Simulation summary

Formula & Symmetry & Method & Distance to the next valence band [eV] \\
\hline
BaAg$_{2}$GeTeS$_{3}$ & P1 & r²SCAN+rVV10 & 1.32 \\
ordered Cs$_{0.5}$Rb$_{1.5}$AgBi & Pm & r²SCAN+rVV10 & 0.04 \\
Rb$_{2}$BaSnO$_{4}$ & I-4 & DFT (r2SCAN) & 0.00 \\
CsPdHBr$_{6}$ & P-1 & r²SCAN+rVV10 & 0.18 \\
Sr3SeO6 & P21/c & DFT (r2SCAN) & 0.00 \\
Fr$_{2}$AuAsCl$_{6}$ & Fm-3m & r²SCAN+rVV10 & 0.78 \\
C$_{19}$H$_{15}$O$_{2}$P & P-1 & r²SCAN+rVV10 & 0.01 \\
RbThReN$_{4}$ & P2$_{1}$/m & DFT (r2SCAN) & 0.00 \\